Calculated properties

compound & space group & method & heat of formation [eV per atom] \\
\hline
SrAl2Ge2 & I4/mmm & r²SCAN & -0.41 \\
Sr2Mg12Pb7 & P-3 & r²SCAN & -0.29 \\